{"formula": "alpha-nickel sulphide(10-10) slab", "sg": "P63/mmc", "case": "film thickness 5.9 Å", "xc": "DFT (PBE)", "remark": "doubtful: it includes the strain energy of another functional's geometry", "γ_surf [J/m²]": 0.3}
{"formula": "Ca2SbCl(11-20) slab", "sg": "P3m1", "case": "film thickness 4.6 Å", "xc": "PET-OMAD-S (machine-learned potential)", "γ_surf [J/m²]": 0.4}
{"formula": "Ni2GeSi(100) slab", "sg": "P21", "case": "film thickness 4.6 Å", "xc": "r2SCAN meta-GGA", "remark": "doubtful: it includes the strain energy of another functional's geometry", "γ_surf [J/m²]": 0.7}
{"formula": "KO3Br(11-20) slab", "sg": "R3m", "case": "film thickness 9.1 Å", "xc": "DFT (PBE)", "γ_surf [J/m²]": 0.1}
{"formula": "rubidium hexafluorostannate(IV)", "sg": "P-3m1", "case": "(10-10) facet, film thickness 10.7 Å", "xc": "PW91", "γ_surf [J/m²]": 0.2}
{"formula": "TaReSi4(100) slab", "sg": "C2/m", "case": "film thickness 7.9 Å", "xc": "vdW-DF2", "remark": "doubtful: it includes the strain energy of another functional's geometry", "γ_surf [J/m²]": 1.4}
{"formula": "YSc2In2N5(010) slab", "sg": "Imm2", "case": "film thickness 4.7 Å", "xc": "DFT (PBE)", "γ_surf [J/m²]": 0.9}
{"formula": "InGaAlAs3", "sg": "P3m1", "case": "(11-20) surface, 6.2 Å film", "xc": "DFT-LDA", "remark": "doubtful: it includes the strain energy of another functional's geometry", "γ_surf [J/m²]": 0.8}
{"formula": "In2GaAs2Sb(11-20) slab", "sg": "P3m1", "case": "film thickness 4.4 Å", "xc": "DFT (PBE)", "γ_surf [J/m²]": 0.3}
{"formula": "CuInAl(110) slab", "sg": "F-43m", "case": "film thickness 8.6 Å", "xc": "DFT (PBE)", "γ_surf [J/m²]": 0.9}
{"formula": "lead zirconate titanate 50/50(010) slab", "sg": "Amm2", "case": "film thickness 8.0 Å", "xc": "MACE-MPA-0+D3(BJ) (machine-learned potential)", "γ_surf [J/m²]": 0.9}
{"formula": "B2 PtAl(110) slab", "case": "film thickness 4.3 Å", "xc": "DFT (PBE)", "remark": "doubtful: it includes the strain energy of another functional's geometry", "γ_surf [J/m²]": 1.0}
{"formula": "InCu3O2(0001) slab", "sg": "R-3m", "case": "film thickness 9.7 Å", "xc": "DFT (PBEsol)", "γ_surf [J/m²]": 0.2}
{"formula": "Li2SbNbO6(010) slab", "sg": "Amm2", "case": "film thickness 13.3 Å", "xc": "DFT (PBEsol)", "γ_surf [J/m²]": 0.1}
{"formula": "MgAl2", "sg": "Cmmm", "case": "(010) surface, 12.6 Å film", "xc": "r2SCAN meta-GGA", "remark": "doubtful: it includes the strain energy of another functional's geometry", "γ_surf [J/m²]": 0.9}
{"formula": "PtPdGeSi(010) slab", "sg": "P21/m", "case": "film thickness 7.2 Å", "xc": "DFT (PBE)", "γ_surf [J/m²]": 1.2}
{"formula": "InGaS3(100) slab", "sg": "C2/m", "case": "film thickness 8.0 Å", "xc": "DFT (PBEsol)", "γ_surf [J/m²]": 0.3}
{"formula": "NbW3(010) slab", "sg": "Cmmm", "case": "film thickness 6.7 Å", "xc": "PET-MAD-S 1.6 (machine-learned potential)", "γ_surf [J/m²]": 3.2}
{"formula": "Li3Al2GaO6(010) slab", "sg": "C2/m", "case": "film thickness 4.3 Å", "xc": "DFT (PBE)", "remark": "doubtful: it includes the strain energy of another functional's geometry", "γ_surf [J/m²]": 2.1}
{"formula": "BeCdHgSe3(11-20) slab", "sg": "P3m1", "case": "film thickness 4.1 Å", "xc": "DFT (PBEsol)", "γ_surf [J/m²]": 0.2}
{"formula": "rutile SnO2", "sg": "P42/mnm", "case": "(100) surface, 4.8 Å film", "xc": "DFT-LDA", "remark": "doubtful: it includes the strain energy of another functional's geometry", "γ_surf [J/m²]": 1.6}
{"formula": "TiMoC(11-20) slab", "sg": "P3m1", "case": "film thickness 7.5 Å", "xc": "PET-OMat-S (machine-learned potential)", "γ_surf [J/m²]": 3.0}
{"formula": "GeNiSi(110) slab", "sg": "F-43m", "case": "film thickness 7.8 Å", "xc": "DFT-LDA", "remark": "doubtful: it includes the strain energy of another functional's geometry", "γ_surf [J/m²]": 1.2}
{"formula": "Ag2PdSn(11-20) slab", "sg": "P3m1", "case": "film thickness 9.2 Å", "xc": "r2SCAN meta-GGA", "remark": "doubtful: it includes the strain energy of another functional's geometry", "γ_surf [J/m²]": 0.7}
{"formula": "CdPbSeTe(11-20) slab", "sg": "P3m1", "case": "film thickness 6.9 Å", "xc": "PET-OMAD-S+D3(BJ) (machine-learned potential)", "γ_surf [J/m²]": 0.4}
{"formula": "orthorhombic dinickel silicide(100) slab", "case": "film thickness 7.5 Å", "xc": "DFT (PBE)", "γ_surf [J/m²]": 1.8}
{"formula": "InAlCTe(11-20) slab", "sg": "R3m", "case": "film thickness 5.8 Å", "xc": "PET-MAD-S 1.6 (machine-learned potential)", "γ_surf [J/m²]": 0.9}
{"formula": "α-elemental iron(001) slab", "case": "film thickness 9.8 Å", "xc": "EAM (force field)", "γ_surf [J/m²]": 1.8, "experiment": "Fe (Im-3m): mean surface energy = 1.95 J/m² (in ultra high vacuum or helium)"}
{"formula": "Cd2SSe", "sg": "R3m", "case": "(11-20) surface, 4.2 Å film", "xc": "AM05", "γ_surf [J/m²]": 0.3}
{"formula": "elemental manganese(111) slab", "sg": "Fm-3m", "case": "film thickness 18.2 Å", "xc": "DFT (PBE)", "remark": "doubtful", "γ_surf [J/m²]": 2.6}
{"formula": "ditantalum silicide(101) slab", "sg": "I4/mcm", "case": "film thickness 5.9 Å", "xc": "DFT (PBE)", "γ_surf [J/m²]": 2.6}
{"formula": "BaAgAs(11-20) slab", "sg": "P63/mmc", "case": "film thickness 9.0 Å", "xc": "MACE-MPA-0 (machine-learned potential)", "γ_surf [J/m²]": 0.7}